Simulation summary

Formula, System, Functional, Remark, Result
"m-Hf0.5Zr0.5O2 (001) slab in vacuum (P21/c, 8 cation layers)", "Hf and Zr in alternate planes, with 2 H2O taken up on each face per 27 Å² cell", r2SCAN+rVV10, not checked against measurements; sensitive to the arrangement of H, mean bond length of OH bound to 2 cations (at the face with the lower vacuum level) 2.18 Å; mean Bader charge of OH bound to 2 cations (at the face with the lower vacuum level) -0.70 e; mean bond length of H2O bound to 1 cation (at the face with the lower vacuum level) 2.34 Å; mean Bader charge of H2O bound to 1 cation (at the face with the lower vacuum level) 0.02 e
"freestanding HfO2 membrane with (011) faces and 8 cation layers, derived from the polar oIII polymorph (Pca2_1)", "polar axis c, with 3 HF taken up on each face per 37 Å² cell", r2SCAN+rVV10, not checked against measurements, mean bond length of OH bound to 2 cations (at the polarization's negative face) 2.13 Å; mean Bader charge of OH bound to 2 cations (at the polarization's negative face) -0.66 e; mean bond length of H2O bound to 1 cation (at the polarization's negative face) 2.26 Å; mean Bader charge of H2O bound to 1 cation (at the polarization's negative face) 0.07 e
"freestanding ZrO2 membrane with (001) faces and 2 cation layers, derived from the polar oIII polymorph (Pca2_1)", "polar axis c, with 1 × (OH⁻ added on the positive face and H⁺ added on the negative face) per 27 Å² cell", r2SCAN+rVV10, not checked against measurements; it may have no barrier to the lower form; only metastable, mean bond length of OH bound to 2 cations (at the polarization's negative face) 2.21 Å; mean Bader charge of OH bound to 2 cations (at the polarization's negative face) -0.68 e